{"formula": "the gas-phase dissociative ionization e⁻ + RuF(CO)3 → Ru(CO)3⁺ + F + 2 e⁻", "xc": "CCSD(T)//ωB97X-D3(BJ)", "remark": "not checked against measurements", "thermochemical threshold at 0 K [eV]": 11.71}
{"formula": "(Ga, P) co-doped anatase TiO2 (1 Ga_Ti + 1 P_Ti in 8 f.u.)", "case": "lowest-energy configuration found, relaxed to zero stress, space group P1, parent anatase axes with a ≤ b, single domain at 0 K and constant strain", "xc": "DFT-LDA", "remark": "the same calculation in r2SCAN+rVV10 missed its lab check", "lowest eigenvalue of ε(0)": 17.0, "second-largest principal static dielectric constant": 31.4, "max. principal static k-value": 38.1}
{"formula": "β-Si3N4", "case": "Na_Si", "xc": "DD-RSH-CAM", "acceptor level (-/0) above Ev [eV]": 1.72, "acceptor level (-/0) below Ec [eV]": 5.16, "double acceptor level (2-/-) above Ev [eV]": 2.48, "double acceptor level (2-/-) below Ec [eV]": 4.40, "triple acceptor level (3-/2-) above Ev [eV]": 2.93, "triple acceptor level (3-/2-) below Ec [eV]": 3.96}
{"formula": "rutile GeO2", "sg": "P42/mnm", "case": "Cl on O's site, charge +1, no free-carrier scattering, 1e20 defects/cm³", "xc": "HSE06 (partly with r2SCAN force constants) + T-matrix and Boltzmann transport", "remark": "the same calculation in r2SCAN missed its lab check on dopants that give free carriers; the defect's scattering is probably a little low; rough, as an atom is too loosely held to be harmonic", "average phonon-defect scattering rate at 1.5 THz [ns⁻¹]": 6.6, "average phonon-defect scattering rate at 2 THz [ns⁻¹]": 200, "average phonon-defect scattering rate at 3 THz [ns⁻¹]": 6.2, "average phonon-defect scattering rate at 4 THz [ns⁻¹]": 17, "average phonon-defect scattering rate at 6 THz [ns⁻¹]": 57, "average phonon-defect scattering rate at 8 THz [ns⁻¹]": 50}
{"formula": "second reaction intermediate (IM2) in the aqueous-phase Si–O scission of the SiO2 model cluster Si(OSiH3)2(OCH3)-OSiH3 by HF", "case": "3 further explicit waters, etchant at 1 mol/L, associative path; at this point: adduct", "xc": "ωB97M-V/SMD//B3LYP-D4", "Wiberg bond order (WBO) of the silicon–oxygen bond to the leaving group": 0.34, "intrinsic atomic orbital partial charge on the central silicon atom [e]": 1.92, "IAO atomic charge on the departing O atom [e]": -0.84, "WBI(Si–F, new bond)": 0.53}
{"formula": "CoSi(100) with a mixed Co/Si surface termination, covered by an acac adlayer", "case": "1.17 nm² cell, acac: acetylacetonate", "xc": "rev-vdW-DF2", "remark": "not checked against measurements", "adlayer energy of formation normalized per adsorbate, 0.9 adsorbates per nm², reference gases CH4, H2O and H2 [eV]": 3.60, "adlayer energy of formation normalized per adsorbate, 1.7 adsorbates per nm², reference gases CH4, H2O and H2 [eV]": 3.56, "adlayer energy of formation normalized per adsorbate, 2.6 adsorbates per nm², reference gases CH4, H2O and H2 [eV]": 4.09, "adlayer energy of formation normalized per adsorbate, 3.4 adsorbates per nm², reference gases CH4, H2O and H2 [eV]": 4.33, "adlayer energy of formation normalized per adsorbate, 4.3 adsorbates per nm², reference gases CH4, H2O and H2 [eV]": 4.65, "adlayer energy of formation normalized per adsorbate, 5.1 adsorbates per nm², reference gases CH4, H2O and H2 [eV]": 5.02}
{"formula": "bare Cu(111)", "case": "inhibitor layer of ethanethiol (bound by EtSH → C2H5S* + ½ H2), 1.48 nm² cell", "xc": "optB88-vdW//r2SCAN+rVV10", "remark": "r2SCAN+rVV10 missed its lab check on layers' densities and losses", "coverage-dependent reaction energy per added molecule (0 to 0.7 molecules per nm²) [eV]": -1.13, "coverage-dependent reaction energy per added molecule (0.7 to 1.3 molecules per nm²) [eV]": -1.12, "coverage-dependent reaction energy per added molecule (1.3 to 2 molecules per nm²) [eV]": -1.25, "coverage-dependent reaction energy per added molecule (2 to 2.7 molecules per nm²) [eV]": -1.10, "coverage-dependent reaction energy per added molecule (2.7 to 3.4 molecules per nm²) [eV]": -1.30, "coverage-dependent reaction energy per added molecule (3.4 to 4 molecules per nm²) [eV]": -1.22}
{"formula": "HF/(2×2)-O/Ir(111) with a quarter monolayer of fcc-site O", "case": "molecular adsorption, coverage 0.98 nm⁻²", "xc": "vdW-DF2", "remark": "not checked against measurements; at best metastable, as a reacted form is lower in r2SCAN+rVV10", "adsorption energy E_ads (negative = exothermic) [eV]": -0.27}
{"formula": "a-InGaO (In:Ga = 3:1)", "case": "In atom (bonded to 5 O; to 6 O without the defect; 3.42 Å from the defect) at an O vacancy holding one H (charge +1; as H on metal; the missing O was bonded to 4 In; nearest metals In at 2.1 Å, In at 2.2 Å, In at 2.3 Å, In at 3.0 Å and Ga at 3.3 Å)", "xc": "LAK on r2SCAN geometries", "remark": "such values missed their lab check, which had only other elements; a learned potential made the glass", "nuclear quadrupole interaction constant C_Q(¹¹⁵In) [MHz]": 270}
{"formula": "bare W(100)", "case": "one impact of a neutral 15 eV He atom, incident along the normal, on a line that passes 0.19 Å from W 1.5 Å below the top and 0.21 Å from W 4.7 Å below the top, slab at 0 K, depths below the host's highest atom, negative above it", "xc": "r2SCAN molecular dynamics", "remark": "one trajectory, not a mean", "kinetic energy of the target slab 14.7 fs into the simulation [eV]": 0.36, "kinetic energy of the target slab 18.3 fs into the simulation [eV]": 0.96, "kinetic energy of the target slab 23.8 fs into the simulation [eV]": 0.99, "kinetic energy of the target slab 26.4 fs into the simulation [eV]": 0.95, "kinetic energy of the target slab 28.9 fs into the simulation [eV]": 0.90, "kinetic energy of the target slab 33.9 fs into the simulation [eV]": 0.77}
{"formula": "the reaction Ti(CH3)I3* → TiI3* + CH3* on Al-terminated γ-TiAl(110)", "xc": "RPBE//rev-vdW-DF2", "remark": "this method puts whole depositions too far uphill", "reaction energy with each species adsorbed separately [eV]": -0.03}
{"formula": "(-111)-oriented monoclinic ZrO2 after surface hydroxylation (4.5 × 10¹⁴ OH/cm² in bridging sites)", "case": "O atom (bonded to H and C, and to Zr of the surface; donating an H bond to O) of intact adsorbed hexafluoroacetylacetone (enol), surface coverage 0.75 nm⁻²", "xc": "r2SCAN ΔSCF on r2SCAN+rVV10 geometries", "remark": "its lab check passed, but had no case like this; at best metastable, as a reacted form is lower; a bond of the surface opens", "O 1s binding energy (referenced to the vacuum level of the adsorbate-free surface, calibrated to one measured line) [eV]": 538.10, "O 1s relative binding energy (substrate line set to zero) [eV]": 3.44, "O 1s initial-state shift vs. the substrate line [eV]": 2.04, "final-state term of ΔEB(O 1s) relative to the substrate peak [eV]": 1.40}